formula  space group  case  theory  remark  result
a-Rh₆₅Al₃₅  -  quenched from the melt, no thermal motion  PBEsol + Kubo-Greenwood  the same calculation in r2SCAN missed its lab check on glasses; a learned potential made the glass  ρ(T → 0) 135 micro-ohm cm
IrAl  Pm3̄m  randomly distributed N interstitials, c = 2.8/100 per lattice site, initialized at the position found in a DFT site search, static ions, averaged over current directions  r2SCAN + Kubo-Greenwood on PBEsol geometries  not checked against measurements; over 15% unsure, as the sampled cells differ; the extrapolation to zero broadening is over 20% unsure; spin-orbit coupling, which is left out, would probably raise it; the interstitials may not be on their most stable site; another site could change it twofold or more; many interstitials left their starting site  residual (zero-temperature) resistivity 60.6 micro-ohm cm; concentration-normalised residual resistivity of the defects 21 μΩ cm per % of sites
a-Ir₈₀C₂₀  -  quenched from the melt, no thermal motion  r2SCAN + Kubo-Greenwood on PBEsol geometries  this method missed its lab check on glasses; some light atoms bonded to each other; not fully relaxed; a learned potential made the glass  ρ(T → 0) 117 micro-ohm cm
TaN  P6̄m2  random distribution of Al on the Ta sublattice, c = 5.9/100 per lattice site, or 12% relative to Ta sites only, static ions, directional average  r2SCAN + Kubo-Greenwood on PBEsol geometries  not checked against measurements; unreliable and perhaps mostly an artifact, as the method gives even the perfect crystal a sizable resistivity; the host has few or slow carriers, so it may be off severalfold  residual (zero-temperature) resistivity 440 micro-ohm cm; concentration-normalised residual resistivity of the defects 75 μΩ cm per % of sites
Zr2Si  I4/mcm  randomly placed Si vacancies, 6.2 per 100 lattice sites, or 19% of the Si sites, atoms at rest, averaged over directions  LDA + Kubo-Greenwood on PBEsol geometries  not checked against measurements  residual (zero-temperature) resistivity 95.1 micro-ohm cm; concentration-normalised residual resistivity of the defects 15 μΩ cm per % of sites
VSi₂  P6₂22  randomly distributed V vacancies, c = 3.2/100 per lattice site, or 10% relative to V sites only, static ions, directional average  LDA + Kubo-Greenwood on PBEsol geometries  not checked against measurements; the host has few or slow carriers, so it may be off severalfold  residual (zero-temperature) resistivity 196 micro-ohm cm; concentration-normalised residual resistivity of the defects 62 μΩ cm per % of sites
RhSi  Pnma  random distribution of Si on the Rh sublattice, c = 6.0/100 per lattice site, or 12% relative to Rh sites only, static ions, directional average  PBEsol + Kubo-Greenwood  not checked against measurements; the host has few or slow carriers, so it may be off severalfold; a cell changed shape, which a film might not allow  residual (zero-temperature) resistivity 227 micro-ohm cm; concentration-normalised residual resistivity of the defects 38 μΩ cm per % of sites
RuAl  Pm-3m  randomly placed interstitial C atoms, 11.8 per 100 lattice sites, atoms at rest, averaged over directions  PBEsol + Kubo-Greenwood  not checked against measurements  residual (zero-temperature) resistivity 84.7 micro-ohm cm; concentration-normalised residual resistivity of the defects 7.2 μΩ cm per % of sites
Al3Li  Pm-3m  antisite disorder, long-range order parameter 0.74, where 1 is ordered and 0 random, atoms at rest, averaged over directions  PBEsol + Kubo-Greenwood  not checked against measurements  residual (zero-temperature) resistivity 18.2 micro-ohm cm
PdSi  Pnma  randomly placed Si vacancies, 6.2 per 100 lattice sites, or 12% of the Si sites, atoms at rest, averaged over directions  r2SCAN + Kubo-Greenwood on PBEsol geometries  not checked against measurements; a cell changed shape, which a film might not allow  residual (zero-temperature) resistivity 99.7 micro-ohm cm; concentration-normalised residual resistivity of the defects 16 μΩ cm per % of sites
ZrSi₂  Cmcm  randomly distributed O interstitials, defect-to-lattice-site ratio 11.8:100, frozen ions, orientationally averaged  PBEsol + Kubo-Greenwood  not checked against measurements  residual (zero-temperature) resistivity 162 micro-ohm cm; concentration-normalised residual resistivity of the defects 14 μΩ cm per % of sites
WSi₂  I4/mmm  random distribution of W on the Si sublattice, c = 12.2/100 per lattice site, or 18% relative to Si sites only, static ions, directional average  LDA + Kubo-Greenwood on PBEsol geometries  not checked against measurements; the true value may be far higher, owing to localization; the host has few or slow carriers, so it may be off severalfold; spin-orbit coupling, which is left out, would probably raise it; a cell changed shape, which a film might not allow  residual (zero-temperature) resistivity 288 micro-ohm cm; concentration-normalised residual resistivity of the defects 24 μΩ cm per % of sites
W₂N  I4₁/amd  random distribution of Al on the W sublattice, c = 12.0/100 per lattice site, or 18% relative to W sites only, static ions, directional average  r2SCAN + Kubo-Greenwood on PBEsol geometries  not checked against measurements  residual (zero-temperature) resistivity 138 micro-ohm cm; concentration-normalised residual resistivity of the defects 12 μΩ cm per % of sites
NiSi  Pnma  random distribution of P on the Si sublattice, c = 3.1/100 per lattice site, or 6% relative to Si sites only, static ions, directional average  LDA + Kubo-Greenwood on PBEsol geometries  not checked against measurements; the extrapolation to zero broadening is over 20% unsure  residual (zero-temperature) resistivity 7.1 micro-ohm cm; concentration-normalised residual resistivity of the defects 2.3 μΩ cm per % of sites
ZrN  Fm3̄m  random distribution of Cl on the N sublattice, c = 5.8/100 per lattice site, or 12% relative to N sites only, static ions, directional average  r2SCAN + Kubo-Greenwood on PBEsol geometries  not checked against measurements  residual (zero-temperature) resistivity 36.1 micro-ohm cm; concentration-normalised residual resistivity of the defects 6.3 μΩ cm per % of sites
RhAl  Pm3̄m  site-exchange disorder, long-range order parameter S = 0.75, with 1 fully ordered and 0 fully disordered, static lattice, directionally averaged  r2SCAN + Kubo-Greenwood on PBEsol geometries  not checked against measurements  residual (zero-temperature) resistivity 190 micro-ohm cm